Calculated properties

A (010)-oriented surface of ν-samarium borate (outermost layer O, subsurface O and SmB) was studied in DFT (r2SCAN), where its surface energy equals 0.82 J m-2.
Within hybrid DFT (HSE06), a (001)-oriented surface of ordered Cd$_{0.5}$Zn$_{0.5}$GeAs$_{2}$ (#82) (outermost layer a half-occupied layer of As, subsurface ZnGe, from the bulk band edges) is found to have an ionisation energy of 5.33 eV.
Within r2SCAN+rVV10, the Ba-Zn-Al compound Ba$_{2}$ZnAl (#160) is found to have a calculated monolayer bandgap E$_{g}$ of 0.00 eV.
Within r2SCAN+rVV10 with HSE06 band edges, Fe on Cd's site in HgCd2S3 (Cmc21) (remark: further charges may be stable) is found to have a donor level (+/0) above E$_{v}$ of 1.06 eV and a donor level (+/0) below E$_{c}$ of 0.55 eV.
Within DD-RSH-CAM, a Be substitutional on B (BeB) in beta-boron oxide (#36) is found to have an acceptor level (0/-) above E$_{v}$ of 3.35 eV and an acceptor level (0/-) below E$_{c}$ of 9.61 eV.
Within DFT (r2SCAN), a (010)-oriented surface of CoBaOS (#63) (outermost layer S, subsurface Ba) is found to have a sphere-integrated magnetisation of the outermost cobalt atoms of 2.18 Bohr magnetons.
Within DFT (r2SCAN), a (111)-oriented surface of cobalt aluminum silicide (Co$_{2}$AlSi) (#225) (outermost layer a half-occupied layer of Co, subsurface Al) is found to have a work function Φ of 4.22 eV.
A random alloy of Gd0.5Y0.5NbO4 (C2/c) was studied in hybrid DFT (HSE06), where its calculated band-gap energy equals 5.24 eV.
Within r2SCAN+rVV10 with HSE06 band edges, a vacancy on the Ga sublattice (VGa) in defect chalcopyrite zinc gallium telluride (Wyckoff position 2b at (0, 0, 0.5)) is found to have a number of unpaired electrons in the -1 charge state of 2, a number of unpaired electrons in the -2 charge state of 1 and a number of unpaired electrons in the -3 charge state of 0.00.
A (230)-oriented surface of InMg$_{2}$PN$_{4}$ (#31) (outermost layer MgIn (out of Mg$_{4}$In$_{2}$P$_{2}$N$_{4}$), subsurface N, N, Mg$_{3}$InP$_{2}$N$_{4}$ (out of Mg$_{4}$In$_{2}$P$_{2}$N$_{4}$) and N) was studied in DFT (r2SCAN), where its height of occupied surface states above the valence-band maximum (VBM) equals 0.25 eV, its depth of empty surface states below the conduction band minimum equals 0.32 eV and its mean in-plane tensile surface stress equals 0.2 N/m.
Fe on Zn's site in Sr2ZnBiP (P21/m) was studied in r2SCAN+rVV10 with HSE06 band edges, where its number of unpaired electrons in the 0 charge state equals 4 and its number of unpaired electrons in the -1 charge state equals 3.
A (001)-oriented surface of titanium nitride (Ti$_{8}$N$_{5}$) (#115) (outermost layer Ti, subsurface 2 N) was studied in DFT (r2SCAN), where its work function Φ equals 2.82 eV.
Within DFT (r2SCAN), a randomly mixed alloy of (Ga$_{x}$Rh$_{1-x}$)$_{2}$O$_{3}$ (x = 0.75) (#167) is found to have a mean separation between nearest-neighbor gallium and oxygen atoms of 2.01 angstrom and a mean separation between nearest-neighbor rhodium and oxygen atoms of 2.04 angstrom.
Within DFT (r2SCAN), Ga hopping between interstitial positions in zinc-blende boron arsenide (1+ charge state) (remark: r2SCAN's barrier changed by -0.38 eV from the smaller supercell to the larger, so it may not be converged in the cell's size; In r2SCAN a form with the displaced host atom further from the guest, or the host further rearranged, lies up to 0.8 eV below the lowest compact form; The lowest form's or the saddle's largest moves, in the smaller cell and then in HSE06, add up to over 0.8 Å, so HSE06's value is less sure) is found to have a 3D migration barrier of 1.07 eV.
A Zr substitutional on Hf (ZrHf) in orthorhombic-I hafnium oxide was studied in hybrid DFT (HSE06), where its acceptor level (0/-) above E$_{v}$ equals 5.68 eV and its acceptor level (0/-) below E$_{c}$ equals 0.29 eV.
Within hybrid DFT (HSE06), Mg on In's site next to a vacancy of In in zinc-blende InP (F-43m) (remark: Mg_In–v_In(0) can rearrange into a lower defect; the host may rearrange around Mg_In–v_In(0); Mg_In–v_In can rearrange into a lower defect; v_In(0) can rearrange into a lower defect; the host may rearrange around v_In(0); v_In can rearrange into a lower defect) is found to have a binding energy of the complex (positive = bound) for Fermi level at the valence band maximum of 1.87 eV and a binding energy of the complex (positive = bound) for neutral pair from neutral constituents of 1.87 eV.
A Si substitutional on Al (SiAl) in delafossite copper aluminum oxide (#166) was studied in hybrid DFT (HSE06), where its donor level (+/0) above E$_{v}$ equals 3.36 eV and its donor level (+/0) below E$_{c}$ equals 0.12 eV.
A (11-22)-oriented surface of strontium iron ruthenium oxide (SrFeRuO$_{6}$) (#149) (outermost layer O, subsurface 2 O, from the bulk band edges) was studied in hybrid DFT (HSE06), where its E$_{vac}$ − E$_{CBM}$ equals 5.34 eV.
Within r2SCAN with HSE06 band edges, La on the Ga site (LaGa) in orthorhombic lanthanum gallate is found to have a number of unpaired electrons in the +1 charge state of 1 and a number of unpaired electrons in the 0 charge state of 0.00.
Within DFT (r2SCAN), a randomly mixed alloy of AlP$_{1-x}$As$_{x}$ (x = 0.631) (#216) is found to have a formation enthalpy of -0.67 eV atom⁻¹.
The (01-12) surface of Rb2Pb(SeO4)2 (R-3m) (ending in O over Rb, from the bulk band edges) was studied in DFT (r2SCAN), where its ionisation energy equals 6.47 eV.
Within DD-RSH-CAM, a vacancy on the O sublattice (VO) in palladium iodate (#61) (Wyckoff position 8c at (0.18, -0.01, 0.45)) is found to have an acceptor level (0/-) above E$_{v}$ of 2.81 eV and an acceptor level (0/-) below E$_{c}$ of 1.50 eV.
A (110)-oriented surface of NH$_{4}$BPO$_{4}$F (#198) (outermost layer 2 H (out of 3 H), subsurface a half-occupied layer of N$_{2}$O$_{2}$, H, H (out of 3 H) and H, from the bulk band edges) was studied in hybrid DFT (HSE06), where its E$_{vac}$ − E$_{CBM}$ equals 0.61 eV.
Within r2SCAN+rVV10 with HSE06 band edges, interstitial Li (Li$_\text{i}$) in alpha-lanthanum sulfide (at the defect's most favorable μ limit) (remark: Its formation energy is below zero at every Fermi level, so either the crystal takes up this defect in bulk, or a competing phase that would limit it isn't listed) is found to have a defect formation energy at the valence band maximum (q = +1) of -2.10 eV and a defect formation energy at the valence band maximum (q = 0) of -0.39 eV.
The (0001) surface of Sr4Mn3Ge3O15 (P63/m) (ending in Mn3O6 over Sr4Ge3O9) was studied in DFT (r2SCAN), where its work function Φ equals 5.37 eV.
Within r2SCAN with HSE06 band edges, a vacancy on the Sr sublattice (VSr) in strontium calcium oxide (Sr$_{2}$CaO$_{3}$) (#164) (at the defect's most favorable μ limit) is found to have a defect formation energy E^f for a mid-gap Fermi level of 0.40 eV.
A neutral Rh vacancy in NiRhCuZn (F-43m) (Rh-rich) was studied in DFT (r2SCAN), where its unrelaxed E$_{form}$ equals 1.15 eV and its change in net magnetic moment equals -0.8 Bohr magnetons.
ScTeI (#59) was studied in r2SCAN+rVV10, where its distance between the nearest scandium and iodine atoms equals 2.89 angstrom and its distance between the nearest scandium and tellurium atoms equals 2.91 angstrom.
Within r2SCAN+U, calcium manganese oxide (Ca$_{4}$Mn$_{2}$O$_{7}$) (#64) is found to have a formation enthalpy of -2.82 eV atom⁻¹.
The (001) surface of Ca2V2O7 (C2/m) (ending in half a plane of Ca over 2 O) was studied in DFT (r2SCAN), where its Δz of surface Ca (positive away from the slab center) equals -1.51 angstrom.
Interstitial Ru (Ru$_\text{i}$) in tungsten trioxide (#14) was studied in r2SCAN with HSE06 band edges (remark: further charges may be stable), where its donor level (+/0) below E$_{c}$ equals 0.02 eV.
The (011) surface of ZnGa2O4 (Imma) (ending in half a plane of Zn2Ga over O, from the bulk band edges) was studied in hybrid DFT (HSE06), where its E$_{vac}$ − E$_{CBM}$ equals 3.07 eV.